Simulation summary

compound	space group	method	G-modulus [GPa]	elastic modulus (E) [GPa]
Ba5LaTh25P32	P2/m	r2SCAN	48	121
copper metasilicate	P2/m	r2SCAN+U+rVV10	26	63
TaNb3N4	P-6	r2SCAN	183	459
Cs8ThPt6	R-3	r2SCAN+rVV10	8	21